First-principles data

Crystal; System; Theory; Remark; Solute segregation energy to the free TaN fracture surface relative to a substitutional site in bulk Mo (negative if bound) [eV]
In at the Mo(110)/TaN(0001) coincidence interface with Ta-terminated WC-type TaN; solute coverage 1 atom per 1.05 nm², 15:14 coincidence cell, 0.4° rotation, TaN strained 1.4% and -0.7%; r²SCAN; "not checked against measurements; an idealized interface, with no sites tried inside the TaN; the host has moments that may be an artifact"; -1.81